Simulation summary

At the hybrid DFT (HSE06) level, a defect pair of Ge at the Si position and O at the C position in 4H-SiC (4H polytype, charge +1, spin 1/2, on the hexagonal site of C and the quasi-cubic site of Si, about Cs symmetry, nucleus: Si with 4 C at 1.86 to 1.89 Å, 2.96 Å from the atom with the most spin) (remark: the isotropic part lacks core polarization) shows an isotropic ²⁹Si hyperfine parameter A_iso of -17.5 MHz and an anisotropic ²⁹Si hyperfine constant b (A∥ = a + 2b) of -1.75 MHz.